GGA-PBEsol run on an α-In2Se3-type monolayer of In2S3, at +2% biaxial strain, relaxed from a polar start, fourfold metal below and sixfold above (remark: not checked against measurements) finished: in-plane lattice constant = 3.938 Å, thickness d (outermost atomic plane to outermost atomic plane) = 6.25 Å, height of the middle anion above the metals' mean = 0.405 Å, out-of-plane dipole moment per unit area P_2D (positive upward) = -12.96 pC/m, V(top vacuum) − V(bottom vacuum) = -1.464 V, mean in-plane 2D stress (positive if tensile) = 2.05 N/m
B2GP-PLYP-D3(BJ)//ωB97X-D3(BJ) run on the gas-phase dissociative ionization e⁻ + SnH2(OMe) → SnH2 + OCH3⁺ (rearranged) + 2 e⁻ (remark: not checked against measurements) finished: thermodynamic threshold energy at 0 K = 9.36 eV
r2SCAN+rVV10 run on Pd grown pseudomorphically on Ti(0001) finished: biaxial misfit strain relative to the film's own fcc (111) plane (tensile positive) = 6.4 %
r²SCAN run on amorphous Ga2O3, O atom (bonded to 4 Ga at 1.96 to 2.28 Å), defect-free, quenched sample 1 (remark: such values missed their lab check; a learned potential made the glass) finished: ¹⁷O quadrupolar coupling constant C_Q = 2.52 MHz, electric-field-gradient (EFG) asymmetry η = 0.89
a collision-limit estimate on PBE0-D3(BJ) run on gas-phase reaction TiEt3 → TiEt2 + Et (remark: not checked against measurements) finished: upper limit of log10 k∞ (k∞ in s⁻¹) at 200 °C = -7.4, upper limit of log10 k∞ (k∞ in s⁻¹) at 300 °C = -2.8, upper limit of log10 k∞ (k∞ in s⁻¹) at 400 °C = 0.4
B3LYP-D4/C-PCM with no outer waters run on neutral complex [Zn(C8H4O4)(H2O)5] in water, octahedral, singlet, ligand bound by 1 carboxyl O; ligand, in any protonation state: phthalate finished: highest harmonic frequency = 3827 cm^-1
r2SCAN ΔSCF on HSE06 geometries run on SiO2/Si(001) under 1.5% biaxial compressive strain, Si atom (bonded to 3 O at 1.63 to 1.64 Å and 1 Si at 2.43 Å; 1.4 Å into the amorphous SiO2 from the interface) in a stack (remark: atoms' shifts narrowly missed their lab check; one small model of the interface; the frozen core made Si's shifts 12% too large in test molecules; includes this model's interface dipole) finished: Si 2p binding energy shift relative to the average inside the Si layer = 3.17 eV
r2SCAN + a Boltzmann-Landauer line model run on polycrystalline bcc W interconnect line with a 1 nm nonconducting liner, trench twice as deep as wide, 295 K, diffuse walls, grains as long as the conductor is wide (remark: not checked against measurements; some of the line model's inputs missed their lab checks) finished: R/L at 8 nm trench width = 4480 Ω/μm, R/L at 10 nm trench width = 2080 Ω/μm, R/L at 15 nm trench width = 569 Ω/μm, R/L at 20 nm trench width = 240 Ω/μm, R/L at 50 nm trench width = 19.7 Ω/μm, R/L at 12 nm trench width = 1150 Ω/μm
r²SCAN run on yttrium nickel phosphide YNiP (No. 194), r2SCAN structure finished: ballistic conductance per unit area across the (0001) plane = 0.383 ×10¹⁵ S/m², ballistic conductance per unit area across the (10-10) plane = 0.488 ×10¹⁵ S/m², ballistic conductance per unit area across the (11-20) plane = 0.485 ×10¹⁵ S/m², ballistic conductance per unit area across the (10-11) plane = 0.485 ×10¹⁵ S/m²
rev-vdW-DF2 run on clean Si(001)-(2×1) surface, band of the Ge-Si stretch of SiH2 bonded to Ge and Si (mixed with the rock of SiH2 bonded to Ge and Si; rock of SiH3 bonded to Si; 2 modes per cell) at the reacting site after the step Si2H6(g) → Si2H5* + H* (at neighbouring atoms of two dimers in one row (bare Si and bare Ge)), 2.4 nm² cell (remark: not checked against measurements; the product may have lower forms) finished: infrared band strength per cell for out-of-plane polarisation = 0.3 km/mol
HSE06 on r2SCAN geometries run on amorphous InGaZnO4 cooled from the melt at 270 K/ps, Ga atom (bonded to 4 O; 2.34 Å from the defect) at interstitial H (charge +1; as a hydroxyl; nearest metals Ga at 2.3 Å, Ga at 2.5 Å, In at 3.2 Å, Ga at 3.4 Å and In at 3.5 Å) (remark: such values missed their lab check; a learned potential made the glass; includes a lasting rearrangement of the glass) finished: ⁷¹Ga NMR quadrupolar coupling parameter C_Q = 16.7 MHz
r²SCAN run on amorphous In-Zn oxide (In:Zn = 1:1), O atom (bonded to 2 In and 2 Zn; 3.18 Å from the defect) at an O vacancy (charge 0; the missing O was bonded to 1 In and 3 Zn; nearest metals In at 1.7 Å, Zn at 1.7 Å, Zn at 1.7 Å, Zn at 2.6 Å and Zn at 3.3 Å) (remark: such values missed their lab check; a learned potential made the glass) finished: ¹⁷O quadrupolar coupling constant C_Q = -2.74 MHz, electric-field-gradient (EFG) asymmetry η = 0.31